First-principles data

transition-state theory on r²SCAN+rVV10 gives the reaction SiH3(NSi2H6) → SiH2(NSi2H6)* + H* on pristine W(110) (1.13 nm² slab cell, gas phase at 10 Pa) (remark: this method missed its lab check on sticking probabilities) a log10 of the reverse rate constant in s⁻¹ (250 °C) of 9.4 and a log10 of the reaction probability per collision (250 °C) of 0.0.